Simulation summary

Q: What does r2SCAN+rVV10 give for amorphous LaSiHfAlOx (La:Si:Hf:Al = 62:23:9:6) (remark: a learned potential made the glass)?
A: The harmonic heat capacity (100 K) is 0.177 J/(g K), the harmonic heat capacity (150 K) is 0.250 J/(g K), the harmonic heat capacity (200 K) is 0.303 J/(g K), the harmonic heat capacity (250 K) is 0.342 J/(g K), the harmonic heat capacity (300 K) is 0.371 J/(g K) and the harmonic heat capacity (400 K) is 0.409 J/(g K).

Task: estimate the r²SCAN result for amorphous Zr78Ni22 (remark: a learned potential made the glass).
Answer: harmonic heat capacity (100 K) 0.215 J/(g K), harmonic heat capacity (150 K) 0.255 J/(g K), harmonic heat capacity (200 K) 0.272 J/(g K), harmonic heat capacity (250 K) 0.280 J/(g K), harmonic heat capacity (300 K) 0.285 J/(g K) and harmonic heat capacity (400 K) 0.290 J/(g K)